Relaxed structures from a DFT study of a Ga vacancy near the interface of Al2O3 on Ga-terminated GaAs(001)

They can include metastable forms and reference structures, such as a clean host or a free molecule. Learned potentials proposed many of the starting structures, and made any amorphous part.

A periodic cell (Al56As48Ga55H2O95, charge +4, net moment 1 μB), relaxed in r2SCAN:
256
Lattice="11.3358 0 0 0 11.3358 0 -0.0466 0.1965 31.2178" pbc="T T T"
Ga 8.158 2.74 0.246
Ga 8.663 8.708 0.16
Ga 2.578 8.83 0.227
O 1.7 4.069 0.31
Ga 5.797 5.508 0.315
Ga 0.133 11.247 0.317
Ga 5.27 0.48 0.485
Ga 2.869 2.896 0.995
As 9.82 4.292 1.397
As 1.265 7.153 1.492
As 7.068 7.272 1.5
As 4.116 10.053 1.716
As 9.908 10.056 1.766
As 1.341 1.319 1.946
As 6.969 1.474 1.897
As 4.378 4.444 1.974
Ga 8.47 5.76 2.911
Ga 11.229 2.978 2.988
Ga 2.695 5.842 3.032
Ga 5.629 8.609 3.008
Ga 11.309 8.532 3.067
Ga 8.459 0.052 3.195
Ga 2.816 11.338 3.307
Ga 5.707 2.971 3.354
As 9.866 1.564 4.511
As 1.339 4.351 4.454
As 9.86 7.122 4.463
As 4.178 7.225 4.459
As 7.02 9.963 4.534
As 4.216 1.49 4.647
As 7.159 4.456 4.59
As 1.356 9.932 4.61
Ga 11.27 0.104 5.92
Ga 2.746 2.951 5.94
Ga 5.587 5.84 5.921
Ga 11.284 5.751 5.91
Ga 8.451 8.547 5.932
Ga 8.488 2.951 5.976
Ga 2.848 8.572 6.011
Ga 5.66 11.37 6.025
As 1.364 1.493 7.342
As 4.211 4.366 7.312
As 1.372 7.157 7.342
As 9.87 10.002 7.321
As 7.07 1.518 7.361
As 9.899 4.351 7.366
As 6.998 7.221 7.383
As 4.286 9.934 7.447
Ga 5.619 2.94 8.742
Ga 2.814 5.773 8.749
Ga 11.309 8.612 8.749
Ga 2.82 0.057 8.776
Ga 11.277 2.896 8.789
Ga 8.433 5.778 8.774
Ga 8.428 11.365 8.775
As 6.932 9.878 9.997
As 1.39 4.327 10.135
As 4.22 7.228 10.148
As 9.88 7.189 10.146
As 4.23 1.507 10.154
As 9.859 1.456 10.191
As 7.047 4.328 10.186
As 1.382 10.01 10.209
Ga 11.317 5.761 11.523
Ga 8.44 8.647 11.505
Ga 5.694 11.385 11.493
Ga 11.307 0.096 11.646
Ga 2.773 2.901 11.552
Ga 8.433 2.861 11.615
Ga 5.656 5.822 11.563
Ga 2.817 8.603 11.646
As 9.932 4.304 12.9
As 4.186 4.356 12.892
As 7.027 1.429 13.047
As 1.414 1.516 13.044
As 1.348 7.128 13.006
As 7.062 7.255 12.965
As 9.892 9.97 13.014
As 4.295 10.063 12.98
Ga 8.53 5.77 14.227
Ga 2.943 0.149 14.446
Ga 5.509 2.928 14.363
Ga -0.009 2.99 14.432
Ga 2.747 5.669 14.405
Ga 11.301 8.557 14.495
Ga 5.69 8.716 14.481
Ga 8.473 11.314 14.488
As 7.039 4.411 15.51
As 4.293 7.081 15.606
As 9.944 1.47 15.768
As 9.823 7.052 15.836
As 1.66 9.876 15.758
As 4.137 1.667 15.962
As 1.378 4.329 15.965
As 7.12 9.976 16.083
Ga 8.287 2.888 16.881
Ga 0.286 0.154 16.985
Ga 5.684 5.77 17.076
Ga 5.845 0.436 17.219
Ga 0.149 5.99 17.345
Ga 8.162 8.015 17.386
Ga 2.387 2.716 17.644
O 7.045 1.792 17.834
H 4.981 4.683 17.913
O 0.842 7.717 17.934
Ga 2.475 8.736 17.921
O 6.628 7.134 17.968
O 1.318 1.213 18.187
O 8.731 3.73 18.418
O 11.203 10.387 18.423
O 4.226 8.416 18.476
O 4.764 11.332 18.654
O 11.261 5.094 18.923
O 9.357 7.986 18.883
Al 11.005 8.7 18.857
O 2.841 3.891 18.996
O 2.358 10.027 19.317
Al 7.542 2.44 19.485
Al 5.753 7.622 19.581
Al 1.097 11.301 19.622
Al 10.026 3.889 19.683
Al 4.183 9.796 19.715
O 6.376 3.774 20.038
Al 5.198 0.85 20.113
Al 4.359 4.056 20.115
O 4.848 5.98 20.134
O 6.144 9.399 20.121
Al 1.365 4.774 20.162
O 6.911 0.808 20.276
O 9.137 2.322 20.277
O 0.346 3.178 20.347
O 1.866 6.651 20.3
O 7.253 6.91 20.442
Al 8.806 7.672 20.629
O 11.276 8.614 20.609
O 4.322 2.256 20.731
O 9.02 4.933 20.843
Al 7.205 5.181 20.812
O 10.868 11.281 20.761
O 1.837 0.89 21.03
Al 3.46 6.667 21.043
O 4.104 8.37 21.022
O 8.699 9.361 21.113
Al 7.302 10.509 21.125
O 4.305 11.015 21.154
Al 9.718 1.144 21.347
O 3.019 4.665 21.288
Al 0.539 7.091 21.43
O 0.272 5.309 21.643
Al 10.348 9.818 21.621
Al 0.883 2.226 21.691
Al 3.377 1.161 21.837
O 9.839 7.134 22.07
O 8.541 0.242 22.192
Al 4.979 9.266 22.336
Al 9.956 5.261 22.406
O 6.706 5.184 22.517
O 10.743 1.854 22.616
O 2.141 2.738 22.848
O 6.438 10.312 22.762
O 3.525 6.602 22.898
O 1.008 7.679 23.04
O 6.021 7.864 23.048
Al 2.925 4.458 23.052
O 6.634 2.092 23.25
O 8.986 3.846 23.298
Al 5.354 6.178 23.346
O 10.72 9.694 23.342
O 3.964 0.81 23.464
Al 7.195 3.776 23.505
O 4.575 4.392 23.621
O 3.639 9.392 23.562
Al 7.635 0.333 23.731
Al 2.587 7.901 23.839
Al 10.608 7.607 23.855
Al 9.813 2.456 24.007
O 10.608 5.81 24.037
Al 7.146 8.811 24.105
O 1.462 0.68 24.302
Al 5.309 1.592 24.28
O 8.22 10.172 24.538
Al 0.348 10.661 24.496
Al 3.032 10.888 24.479
Al 1.505 2.562 24.645
O 1.986 4.443 24.583
O 8.744 7.795 24.695
O 8.728 1.383 24.828
O 11.125 3.075 24.975
O 1.73 9.67 25.041
O 5.257 6.277 25.096
O 6.399 0.473 25.203
O 6.773 4.196 25.151
Al 4.961 4.444 25.411
Al 10.85 4.797 25.418
O 4.639 2.635 25.504
O 2.291 7.171 25.503
Al 9.445 9.384 25.52
O 10.981 8.16 25.596
O 6.088 8.94 25.618
O 10.571 10.777 25.843
O 3.961 11.377 25.949
Al 2.219 5.449 26.046
O 9.367 5.124 26.348
Al 1.296 8.451 26.27
Al 7.767 1.154 26.414
O 2.006 2.299 26.4
Al 5.824 7.324 26.359
Al 5.629 10.507 26.373
Al 8.942 7.083 26.522
Al 3.683 1.72 26.612
Al 7.572 4.563 26.695
O 3.727 4.845 26.68
O 0.599 5.227 26.769
O 7.314 6.491 26.821
O 7.917 2.784 27.044
O 8.841 8.901 27.112
O 4.585 7.211 27.606
Al 10.522 11.089 27.57
O 6.652 11.494 27.619
O 9.05 0.678 27.822
Al 0.852 2.293 27.801
O 6.05 4.514 27.824
O 2.074 9.003 27.786
O 4.823 9.822 27.861
O 0.687 0.548 28.046
O 10.669 3.156 28.011
O 9.926 6.906 28.022
Al 10.398 5.163 28.114
O 4.339 1.675 28.226
Al 4.509 5.514 28.283
Al 9.006 2.657 28.436
Al 3.739 8.527 28.409
O 10.994 9.694 28.522
O 8.649 4.501 28.801
Al 9.644 8.542 28.763
Al 4.84 11.312 28.764
Al 1.416 10.353 28.918
O 1.84 2.817 29.168
O 3.096 5.309 29.229
Al 7.69 11.455 29.211
Al 6.971 4.87 29.296
O 3.027 11.277 29.318
Al 3.136 1.708 29.543
O 0.115 5.346 29.603
O 5.725 6.068 29.74
O 8.419 9.843 29.733
Al 1.716 4.549 29.835
O 8.285 1.844 29.896
O 3.527 8.448 30.098
O 6.008 11.456 30.097
H 10.768 0.986 30.441
O 9.787 7.731 30.494
O 1.168 10.137 30.719
O 6.9 4.229 30.944
O 3.931 1.969 31.082
Ga 10.854 6.272 31.123

A periodic cell (Al56As48Ga55H2O95, net moment 1 μB), relaxed in r2SCAN:
256
Lattice="11.3358 0 0 0 11.3358 0 -0.0466 0.1965 31.2178" pbc="T T T"
Ga 8.633 8.663 0.179
Ga 8.127 2.704 0.286
O 1.709 4.053 0.27
Ga 5.762 5.456 0.35
Ga 2.539 8.788 0.254
Ga 0.1 11.217 0.346
Ga 5.223 0.432 0.516
Ga 2.821 2.86 1.015
As 9.775 4.25 1.421
As 1.212 7.12 1.5
As 7.032 7.216 1.517
As 4.048 10.02 1.746
As 9.858 10.018 1.769
As 6.926 1.415 1.902
As 1.296 1.292 1.96
As 4.34 4.385 1.989
Ga 11.162 2.907 3.042
Ga 8.41 5.678 2.974
Ga 2.642 5.784 3.04
Ga 5.578 8.571 3.023
Ga 11.242 8.487 3.1
Ga 8.406 11.332 3.231
Ga 5.66 2.904 3.382
Ga 2.718 11.293 3.361
As 4.113 7.179 4.447
As 1.282 4.297 4.471
As 9.78 7.085 4.504
As 9.787 1.5 4.569
As 6.962 9.912 4.57
As 4.173 1.426 4.677
As 7.104 4.342 4.651
As 1.23 9.887 4.667
Ga 5.501 5.734 5.878
Ga 11.207 5.683 5.923
Ga 2.679 2.876 5.955
Ga 2.723 8.483 5.97
Ga 8.414 8.54 5.998
Ga 5.646 0.04 6.073
Ga 8.399 2.804 6.106
Ga 11.11 11.354 6.051
As 4.146 4.301 7.313
As 1.292 1.431 7.38
As 9.825 4.294 7.405
As 1.291 7.103 7.353
As 6.908 7.111 7.371
As 4.149 9.903 7.394
As 9.648 9.998 7.546
As 7.061 1.324 7.592
Ga 5.582 2.895 8.736
Ga 2.728 5.695 8.719
Ga 11.24 8.581 8.748
Ga 11.206 2.838 8.813
Ga 8.403 5.716 8.82
Ga 2.746 11.386 8.828
As 5.675 8.652 8.908
Ga 8.091 11.043 9.526
As 1.341 4.295 10.147
As 4.143 7.145 10.14
As 4.189 1.501 10.163
As 7.004 4.291 10.219
As 9.845 7.17 10.16
As 1.325 9.986 10.233
As 9.807 1.416 10.26
Ga 5.905 0.133 11.339
Ga 8.496 8.868 11.362
Ga -0.012 5.784 11.542
Ga 2.778 2.93 11.572
Ga 5.673 5.83 11.588
Ga 11.317 0.139 11.689
Ga 8.461 2.889 11.66
Ga 2.826 8.651 11.653
As 4.183 4.391 12.913
As 9.938 4.36 12.928
As 7.068 7.405 12.88
As 4.414 10.111 12.881
As 1.38 7.157 13.011
As 7.033 1.481 13.091
As 1.428 1.565 13.062
As 9.916 10.003 13.052
Ga 8.524 5.875 14.158
Ga 2.996 0.185 14.358
Ga -0.021 3.018 14.444
Ga 5.53 2.993 14.37
Ga 2.819 5.737 14.422
Ga 0.025 8.615 14.48
Ga 5.603 8.658 14.49
Ga 8.478 11.35 14.487
As 7.043 4.519 15.507
As 1.663 10.008 15.728
As 9.909 1.528 15.797
As 9.87 7.087 15.799
As 4.063 7.252 15.825
As 1.406 4.353 15.944
As 4.168 1.678 15.952
As 7.114 9.984 16.053
Ga 0.282 0.219 16.938
Ga 8.248 2.954 16.855
Ga 5.66 5.87 16.987
Ga 5.845 0.424 17.2
Ga 0.192 6.002 17.306
Ga 8.237 8.064 17.321
Ga 2.421 2.744 17.58
Ga 2.683 8.611 17.644
O 7.019 1.823 17.845
O 6.7 7.191 17.931
O 0.94 7.704 17.88
H 5.059 4.812 17.975
O 1.331 1.261 18.168
O 8.714 3.738 18.436
O 11.21 10.428 18.388
O 4.332 8.401 18.627
O 4.812 11.254 18.666
O 9.456 8.03 18.845
Al 11.138 8.723 18.793
O 11.272 5.107 18.911
O 2.861 3.9 18.985
O 2.345 10.002 19.199
Al 7.56 2.458 19.466
Al 5.84 7.628 19.517
Al 1.144 11.311 19.532
Al 10.043 3.896 19.659
Al 4.044 9.76 19.772
Al 5.224 0.806 20.092
O 6.395 3.793 20.062
Al 4.399 4.056 20.083
Al 1.399 4.765 20.115
O 4.933 6.068 20.21
O 6.938 0.771 20.29
O 9.15 2.319 20.274
O 0.358 3.183 20.33
O 1.892 6.61 20.276
O 7.359 6.92 20.389
O 6.085 9.317 20.419
Al 8.898 7.705 20.562
O 0.001 8.614 20.576
O 4.365 2.243 20.692
O 10.903 11.296 20.749
Al 7.241 5.21 20.8
O 9.055 4.917 20.855
O 1.868 0.894 20.992
Al 3.478 6.711 21.027
O 8.751 9.383 21.101
O 3.842 8.461 21.151
Al 7.341 10.514 21.188
O 4.3 11.029 21.169
Al 9.74 1.139 21.333
O 3.087 4.66 21.266
Al 0.583 7.084 21.402
Al 10.422 9.816 21.577
Al 0.905 2.22 21.655
O 0.321 5.3 21.65
Al 3.401 1.188 21.815
O 9.901 7.146 22.038
O 8.568 0.264 22.218
Al 5.025 9.286 22.242
Al 10 5.266 22.386
O 6.756 5.211 22.518
O 10.769 1.86 22.603
O 2.164 2.747 22.815
O 6.475 10.338 22.831
O 3.547 6.562 22.903
Al 2.973 4.485 23.024
O 1.054 7.688 23.016
O 6.036 7.878 23.03
O 6.668 2.112 23.265
O 9.017 3.857 23.31
Al 5.387 6.191 23.321
O 10.756 9.701 23.314
O 3.984 0.851 23.459
Al 7.226 3.799 23.506
O 4.623 4.375 23.614
O 3.724 9.411 23.601
Al 7.658 0.348 23.75
Al 10.652 7.624 23.82
Al 2.65 7.921 23.793
Al 9.838 2.455 23.993
O 10.629 5.827 24.026
Al 7.136 8.856 24.09
O 1.483 0.693 24.281
Al 5.332 1.618 24.281
Al 0.372 10.672 24.477
Al 3.073 10.897 24.459
Al 1.533 2.575 24.611
O 2.025 4.444 24.557
O 8.244 10.189 24.565
O 8.76 7.805 24.686
O 8.758 1.394 24.84
O 11.151 3.086 24.956
O 1.757 9.692 25.02
O 5.284 6.288 25.078
O 6.416 0.493 25.215
O 6.805 4.213 25.157
Al 4.992 4.455 25.404
Al 10.854 4.803 25.401
O 4.669 2.646 25.523
O 2.32 7.182 25.47
Al 9.47 9.377 25.512
O 11.011 8.172 25.567
O 6.103 8.953 25.626
O 10.6 10.772 25.833
O 3.977 11.394 25.944
Al 2.232 5.459 26.019
Al 1.326 8.461 26.231
O 9.374 5.121 26.336
Al 5.836 7.331 26.348
Al 7.783 1.143 26.422
O 2.015 2.303 26.38
Al 5.633 10.519 26.38
Al 8.944 7.088 26.506
Al 3.692 1.73 26.612
Al 7.586 4.561 26.719
O 3.742 4.862 26.651
O 0.612 5.229 26.74
O 7.321 6.498 26.824
O 7.906 2.773 27.048
O 8.861 8.902 27.103
O 4.599 7.222 27.6
Al 10.524 11.077 27.563
O 6.662 11.484 27.625
O 9.059 0.673 27.809
Al 0.846 2.289 27.777
O 6.035 4.518 27.807
O 2.066 9.003 27.763
O 4.807 9.825 27.855
O 0.685 0.544 28.032
O 10.656 3.15 27.995
O 9.932 6.905 28
Al 10.385 5.161 28.107
O 4.327 1.667 28.234
Al 4.491 5.523 28.273
Al 8.996 2.639 28.441
Al 3.724 8.524 28.403
O 10.985 9.689 28.527
O 8.611 4.501 28.762
Al 9.636 8.533 28.776
Al 4.807 11.3 28.783
Al 1.402 10.336 28.933
O 1.837 2.821 29.132
O 3.016 5.359 29.133
Al 7.667 11.436 29.233
Al 6.932 4.838 29.305
O 3 11.272 29.303
Al 3.11 1.699 29.549
O 0.077 5.324 29.6
O 8.397 9.818 29.728
Al 1.694 4.555 29.813
O 5.661 6.008 29.755
O 8.262 1.825 29.889
O 3.482 8.461 30.082
O 5.979 11.427 30.105
H 10.747 0.929 30.433
O 9.752 7.695 30.48
O 1.149 10.118 30.721
O 6.873 4.185 30.935
O 3.899 1.935 31.082
Ga 10.82 6.226 31.159

A periodic cell (Al56As48Ga55H2O95, charge -1), relaxed in r2SCAN:
256
Lattice="11.3358 0 0 0 11.3358 0 -0.0466 0.1965 31.2178" pbc="T T T"
Ga 8.635 8.665 0.18
Ga 8.127 2.709 0.291
O 1.717 4.061 0.254
Ga 2.541 8.791 0.257
Ga 0.095 11.216 0.345
Ga 5.761 5.46 0.352
Ga 5.224 0.44 0.52
Ga 2.817 2.867 1.015
As 9.775 4.25 1.416
As 1.216 7.122 1.497
As 7.03 7.225 1.507
As 4.051 10.027 1.742
As 9.858 10.018 1.769
As 1.289 1.297 1.949
As 6.926 1.42 1.903
As 4.336 4.39 1.988
Ga 8.408 5.685 2.966
Ga 5.584 8.584 3.029
Ga 11.152 2.901 3.053
Ga 2.642 5.789 3.051
Ga 11.245 8.485 3.105
Ga 8.406 11.333 3.239
Ga 5.652 2.91 3.388
Ga 2.713 11.299 3.355
As 4.116 7.19 4.446
As 1.277 4.296 4.47
As 9.782 7.078 4.494
As 9.78 1.501 4.576
As 7.101 4.362 4.632
As 6.963 9.917 4.578
As 4.159 1.43 4.67
As 1.233 9.891 4.66
Ga 5.503 5.746 5.883
Ga 11.204 5.679 5.932
Ga 2.669 2.876 5.964
Ga 2.729 8.495 5.977
Ga 8.445 8.552 6.002
Ga 5.663 0.085 6.08
Ga 8.355 2.805 6.098
Ga 11.087 11.322 6.062
As 4.138 4.313 7.307
As 1.295 7.106 7.348
As 1.275 1.417 7.376
As 9.812 4.277 7.397
As 6.924 7.115 7.369
As 4.159 9.924 7.391
As 7.091 1.326 7.597
As 9.616 10.013 7.567
Ga 5.585 2.883 8.7
Ga 2.72 5.694 8.721
Ga 11.22 8.582 8.726
Ga 11.165 2.798 8.822
Ga 8.41 5.702 8.829
Ga 2.736 11.39 8.836
As 5.683 8.658 8.896
Ga 7.962 10.867 9.91
As 1.325 4.274 10.139
As 4.149 7.151 10.14
As 4.159 1.533 10.153
As 6.997 4.277 10.214
As 9.882 7.126 10.16
As 1.313 9.979 10.23
As 9.75 1.357 10.275
Ga 5.893 0.188 11.276
Ga 8.569 8.839 11.327
Ga 0 5.76 11.536
Ga 2.768 2.934 11.56
Ga 5.686 5.831 11.585
Ga 11.308 0.133 11.699
Ga 8.453 2.876 11.67
Ga 2.83 8.663 11.652
As 4.187 4.39 12.909
As 9.936 4.353 12.932
As 7.098 7.409 12.864
As 4.428 10.135 12.859
As 1.386 7.153 13.008
As 7.008 1.484 13.107
As 1.431 1.563 13.064
As 9.939 9.976 13.077
Ga 8.524 5.877 14.151
Ga 3.01 0.183 14.345
Ga -0.019 3.013 14.439
Ga 5.539 3.003 14.378
Ga 2.824 5.736 14.409
Ga 0.048 8.617 14.493
Ga 5.618 8.666 14.454
Ga 8.478 11.346 14.469
As 7.051 4.527 15.519
As 1.683 10.014 15.737
As 9.909 1.521 15.792
As 9.878 7.084 15.801
As 4.08 7.253 15.806
As 1.41 4.353 15.941
As 4.168 1.683 15.956
As 7.117 9.986 16.046
Ga 8.25 2.948 16.85
Ga 0.285 0.219 16.934
Ga 5.67 5.878 16.986
Ga 5.844 0.421 17.189
Ga 0.195 5.998 17.299
Ga 8.246 8.072 17.312
Ga 2.426 2.744 17.57
Ga 2.705 8.592 17.607
O 7.018 1.821 17.851
O 6.71 7.199 17.936
O 0.957 7.697 17.881
H 5.057 4.834 17.989
O 1.327 1.267 18.173
O 8.719 3.729 18.438
O 11.21 10.43 18.39
O 4.335 8.399 18.634
O 4.817 11.241 18.664
O 9.471 8.033 18.844
Al 11.157 8.723 18.785
O 11.276 5.107 18.913
O 2.859 3.9 18.988
O 2.338 10.007 19.21
Al 7.567 2.462 19.462
Al 5.85 7.635 19.515
Al 1.147 11.317 19.526
Al 10.047 3.897 19.658
Al 4.027 9.76 19.767
Al 5.234 0.798 20.082
O 6.401 3.796 20.064
Al 4.406 4.055 20.073
Al 1.406 4.762 20.105
O 4.951 6.077 20.219
O 6.946 0.767 20.294
O 9.15 2.324 20.286
O 0.359 3.185 20.335
O 1.902 6.606 20.275
O 7.372 6.927 20.39
O 6.093 9.314 20.434
Al 8.911 7.71 20.554
O 0.012 8.613 20.573
O 4.375 2.237 20.682
Al 7.244 5.217 20.797
O 10.91 11.301 20.751
O 9.06 4.922 20.855
O 1.874 0.899 20.996
Al 3.489 6.712 21.024
O 8.762 9.387 21.101
O 3.838 8.464 21.155
Al 7.351 10.515 21.19
O 4.308 11.026 21.168
Al 9.747 1.142 21.336
O 3.105 4.661 21.266
Al 0.594 7.085 21.398
Al 10.434 9.817 21.57
Al 0.912 2.223 21.658
O 0.33 5.302 21.651
Al 3.413 1.186 21.804
O 9.909 7.151 22.037
O 8.575 0.267 22.222
Al 5.033 9.291 22.23
Al 10.007 5.271 22.382
O 6.763 5.217 22.519
O 10.777 1.86 22.608
O 2.166 2.758 22.817
O 6.484 10.342 22.834
O 3.554 6.564 22.904
Al 2.981 4.492 23.023
O 1.063 7.692 23.013
O 6.041 7.883 23.03
O 6.675 2.12 23.264
O 9.026 3.862 23.31
Al 5.394 6.195 23.319
O 10.764 9.705 23.31
O 3.991 0.86 23.454
Al 7.235 3.806 23.506
O 4.63 4.378 23.617
O 3.733 9.418 23.598
Al 7.663 0.353 23.75
Al 10.659 7.629 23.813
Al 2.66 7.927 23.787
Al 9.844 2.46 23.992
O 10.636 5.834 24.023
Al 7.138 8.866 24.087
O 1.49 0.699 24.278
Al 5.338 1.627 24.278
Al 0.379 10.679 24.471
Al 3.08 10.904 24.453
Al 1.539 2.584 24.608
O 2.03 4.453 24.556
O 8.249 10.195 24.567
O 8.765 7.811 24.682
O 8.765 1.399 24.838
O 11.157 3.092 24.956
O 1.763 9.699 25.014
O 5.293 6.294 25.076
O 6.42 0.5 25.212
O 6.814 4.22 25.156
Al 5.002 4.461 25.406
Al 10.86 4.81 25.398
O 4.677 2.651 25.525
O 2.327 7.19 25.467
Al 9.478 9.382 25.508
O 11.018 8.178 25.561
O 6.108 8.961 25.625
O 10.607 10.777 25.828
O 3.981 11.4 25.939
Al 2.237 5.467 26.018
Al 1.331 8.469 26.225
O 9.379 5.128 26.33
Al 5.843 7.338 26.345
Al 7.79 1.145 26.42
O 2.02 2.309 26.375
Al 5.638 10.528 26.38
Al 8.948 7.096 26.502
Al 3.697 1.734 26.611
O 3.748 4.869 26.645
Al 7.594 4.566 26.722
O 0.616 5.236 26.736
O 7.326 6.506 26.823
O 7.908 2.776 27.043
O 8.866 8.908 27.098
O 4.604 7.231 27.594
Al 10.529 11.083 27.558
O 6.673 11.486 27.618
O 9.069 0.683 27.8
Al 0.848 2.295 27.772
O 6.034 4.524 27.798
O 2.07 9.011 27.756
O 4.808 9.834 27.852
O 0.689 0.55 28.025
O 10.657 3.156 27.99
O 9.936 6.913 27.993
Al 10.385 5.169 28.104
O 4.329 1.67 28.232
Al 4.489 5.533 28.269
Al 8.997 2.64 28.437
Al 3.725 8.53 28.399
O 10.989 9.693 28.519
O 8.604 4.507 28.746
Al 9.637 8.539 28.777
Al 4.8 11.302 28.79
Al 1.403 10.339 28.934
O 1.843 2.833 29.12
O 2.998 5.384 29.104
Al 7.665 11.44 29.234
Al 6.925 4.837 29.302
O 2.996 11.281 29.3
Al 3.109 1.708 29.548
O 0.073 5.329 29.594
O 8.401 9.824 29.72
Al 1.693 4.568 29.802
O 5.649 6.002 29.75
O 8.259 1.829 29.881
O 3.482 8.475 30.075
O 5.979 11.431 30.101
H 10.744 0.916 30.418
O 9.753 7.7 30.473
O 1.149 10.118 30.716
O 6.872 4.186 30.928
O 3.903 1.944 31.076
Ga 10.821 6.228 31.164
